First-principles data

- amorphous In-Ga oxide (In:Ga = 1:1), Ga atom (neighbours O at 1.85, 1.89, 1.89 and 2.02 Å; H at 1.76 Å; nearest metal In at 2.91 Å; 1.76 Å from the defect) at interstitial H (charge -1; as H on metal; nearest metals Ga at 1.8 Å, In at 2.0 Å, In at 2.7 Å, In at 3.1 Å and In at 3.4 Å): r2SCAN ΔSCF (remark: not checked against measurements; a learned potential made the glass; usually not the lowest form at this charge; includes a lasting rearrangement of the glass; without the cell's charged background, about 0.2 eV higher per unit of positive charge) Ga 2p core-level binding energy shift relative to the Ga average in the defect-free film -0.40 eV
- solid Ce(C5HMe4)3 (C5HMe4 has SMILES Cc1c(C)c(C)[cH-]c1C), R3̄ molecular crystal with 2 formula units in the primitive unit cell: rev-vdW-DF2 mass density 1.445 g/cm^3, lattice constant a 15.635 Å, lattice constant c 16.405 Å, lowest optic mode frequency at the Brillouin-zone centre 31 cm⁻¹
- a-Al₂O₃ slab with 7.2 surface OH per nm², reaction O-H* + Ru(C6H6)(chd) → O-Ru(chd)(C6H6·H)* (Ru(C6H6)(chd) = (benzene)(1,3-cyclohexadiene)ruthenium), in-plane cell area 1.11 nm²: HSE06-D3(BJ)//r2SCAN+rVV10 (remark: not checked against measurements; one patch of a glass that a learned potential made; the slab has a lower form) annealed-surface reaction energy, separated reactants to adsorbed products -0.14 eV
- cubic Y2O3 [Ia-3], Ti migration by the vacancy mechanism, path: the lowest for long-range travel, on Y's site, paired with a vacancy of Y, charge -2: DFT (r2SCAN) (remark: a rival form or path lies close; not checked against measurements) migration barrier at a hydrostatic volumetric strain of -1.5% 2.815 eV, migration barrier at a hydrostatic volumetric strain of +1.5% 2.677 eV, activation energy for migration in the most favorable orientation, (001) biaxial strain of -2% 2.615 eV, activation energy for migration in the most favorable orientation, (001) biaxial strain of +2% 2.375 eV, lowest migration barrier over all orientations with uniaxial stress along [110] giving -1% strain 2.756 eV, lowest migration barrier over all orientations with uniaxial stress along [110] giving +1% strain 2.643 eV
- Re(0001) with 1.0 Cl per nm² on its terrace, etch step *ReCl2 + *Cl → ReCl3(g) (the Re is an adatom, and takes Cl from the terrace), 1.05 nm² cell: RPBE//r2SCAN+rVV10 (remark: not checked against measurements; a higher saddle may lie on the way) activation energy 0.85 eV, activation energy of the reverse reaction, measured from the adsorbed products -0.08 eV
- isolated slab with 6 metal-atom layers built from bulk P42/nmc HfO₂ in the (101) orientation, indexed using lattice constants 3.6 × 3.6 × 5.2 Å, uncoated, 1 V_O and 1 Hf-site Ca per lateral cell of 45 Å², dopants confined to the second cation plane from the top: r2SCAN+rVV10 (remark: this method missed its lab check; the doped film is only metastable; the doped film is only metastable with the dopants in the middle) segregation energy from the film's middle (negative if favorable) -0.821 eV per Ca
- monoclinic gallia, tungsten replacing gallium, 4i site, CN = 6 (O), mean d = 2.00 Å: hybrid DFT (HSE06) 0–0 transition energy for electron capture starting from charge state +3 2.34 eV, E_rel (e⁻ capture at q = +3) 1.07 eV, mean phonon energy of the q → q − 1 electron-capture transition with q = +3 82 meV, lower bound on the HR factor for electron capture at charge +3 13.0, classical nonradiative multiphonon (NMP) barrier for electron capture in charge state +3 0.38 eV, PL band maximum ħω_max for radiative capture of a CBM electron in charge state +3 1.27 eV
- gas-phase dissociative electron attachment e⁻ + GeH2Et2 → GeH2Et + C2H5⁻: CCSD(T)//ωB97X-D3(BJ) (remark: not checked against measurements) thermodynamic threshold energy at 0 K 3.47 eV
- InGaZnO₄ in the amorphous phase, O atom (bonded to 3 In at 2.08 to 2.13 Å), sample 6, generated by quenching, no defect introduced: r2SCAN with semicore states (remark: such values missed their lab check; a learned potential made the glass) ¹⁷O C_Q 5.21 MHz
- HfOs2 [P63/mmc], r2SCAN structure: LAK ⟨vF⟩ 2.89 ×10⁵ m/s
- isolated neutral Cd–Cd atom pair, lowest electronic state identified: scalar-relativistic r2SCAN energy spacing of the two most stable electronic configurations identified at an interatomic distance of 1.4 Å 0.59 eV, energy spacing of the two most stable electronic configurations identified at an interatomic distance of 1.5 Å 0.20 eV, energy spacing of the two most stable electronic configurations identified at an interatomic distance of 1.6 Å 0.13 eV, energy spacing of the two most stable electronic configurations identified at an interatomic distance of 1.8 Å 0.61 eV, energy spacing of the two most stable electronic configurations identified at an interatomic distance of 2 Å 0.98 eV
- As in place of Si at the coincidence phase boundary where Si-terminated CoSi₂(111) meets Si-terminated 3C-SiC(111), Γ = 1/1.10 atoms/nm², 9:13 interface supercell, twisted by 13.9°, SiC lattice strained 1.5% and 1.5%: DFT (r2SCAN) (remark: not checked against measurements; an idealized interface, with no sites tried inside the SiC; includes a transfer of charge that parted faces wouldn't have) segregation energy at the SiC fracture surface relative to substitutional solute in bulk CoSi₂ (negative if favourable) -1.34 eV
- a-InGaZnO (In:Ga:Zn = 5:1:3), O atom (bonded to 4 In at 2.15 to 2.30 Å), sample 1, generated by quenching, no defect introduced: HSE06 on r2SCAN geometries (remark: such values missed their lab check; a learned potential made the glass) ¹⁷O C_Q 2.78 MHz
- gas-phase reaction AlH(CH3)Br → AlH(CH3) + Br: a collision-limit estimate on ωB97M-V//PBE0-D3(BJ) with Lindemann falloff (remark: not checked against measurements) log10 of an upper bound on the rate constant in s⁻¹ at 300 °C, in 100 Pa of N₂ -23.6
- bare Ru(0001) surface, reaction SiMe3(NEt2) → SiMe3* + NEt2* (SiMe3(NEt2) = (diethylamino)trimethylsilane), in-plane cell area 1.01 nm²: RPBE//r2SCAN+rVV10 (remark: not checked against measurements) energy of the adsorbed products relative to the separated reactants 0.63 eV
- gas-phase reaction SiH2Br2 + NH3 → SiH2Br(NH2) + HBr: transition-state theory on CCSD(T)//PBE0-D3(BJ) (remark: not checked against measurements; the barrier from the reactants' complex may be much higher) lg(k′/s⁻¹) at 200 °C and 100 Pa coreactant partial pressure, pseudo-first-order -0.8, lg(k′/s⁻¹) at 300 °C and 100 Pa coreactant partial pressure, pseudo-first-order -0.2, lg(k′/s⁻¹) at 400 °C and 100 Pa coreactant partial pressure, pseudo-first-order 0.2